First-principles data

Task: estimate the r2SCAN+rVV10 result for the reaction GaMe3 → C3H8Ga* + H* (by C-H scission; GaMe3 = trimethylgallium) at a full inhibitor layer of butanethiol (bound by BuSH → C4H9S* + ½ H2; 5.9 per nm²), less one molecule per cell, on clean Mo(110) surface (simulation cell cross-section 1.54 nm²) (remark: not checked against measurements; the top may be a constrained point on the way into the layer).
Answer: E<sub>TS</sub> relative to the separated reactants 0.58 eV and ΔE‡ shift of the TS level by the inhibitor (inhibited − uninhibited, best site on each) 2.08 eV

Q: What does r2SCAN+rVV10 give for the reaction [C4H7O]* + Hf(MeCp)2Me(OMe) → Me* + [C4H7O]Hf(MeCp)2(OMe)* (Hf(MeCp)2Me(OMe) = methoxo(methyl)bis(methylcyclopentadienyl)hafnium) at a full inhibitor layer of butanal (bound by butanal → C4H7O* + ½ H2; 4.0 per nm²), less one molecule per cell, on bare W(110) (1.48 nm² cell) (remark: not checked against measurements; from a constrained structure, not a true saddle)?
A: The E<sub>TS</sub> relative to the separated reactants is 0.03 eV and the activation barrier relative to the adsorbed state is 1.16 eV.